Crystal, Case, Method, Remark, Result
zinc-blende gallium(III) phosphide, B(P), DD-RSH-CAM, may be too deep, "no-phonon line energy for electron trapping by the defect in charge state -1 1.56 eV; relaxation energy E_rel (electron capture, initial charge -1) 0.25 eV; mean energy of the phonons coupled to electron capture by a center of charge -1 44 meV; lower bound on the HR factor for electron capture at charge -1 5.6; classical activation energy for non-radiative electron capture by a centre of charge -1 1.75 eV; peak emission energy E_em for electron capture at charge -1 (if radiative) 1.31 eV"
"Pt(PF3)4/hydroxylated α-Al2O3(0001), bridging OH density 15.3 nm⁻²", "molecular adsorbate, areal density 0.73 nm⁻²", rev-vdW-DF2//r2SCAN+rVV10, not checked against measurements, E_ad (negative values indicate attraction to the surface) -0.58 eV
gaseous Si(nPr)Cl3, -, PBE0-D3(BJ), -, d_Si-C (central atom-ligand bond) 1.847 Å; d_Si-Cl (central atom-ligand bond) 2.042 Å; central Si atomic charge from intrinsic atomic orbitals 1.16 e; Bader charge of the central Si atom 2.90 e
symmetric (503)[010] tilt boundary of a β-Sn bicrystal, -, r²SCAN, this method missed its lab check; r2SCAN puts another bulk phase lower; may depend on the cell's size; the boundary is a wide layer; sensitive to the k-points, σ_GB (grain boundary energy) 0.214 J/m^2; grain boundary expansion (excess volume per unit area) 0.09 Å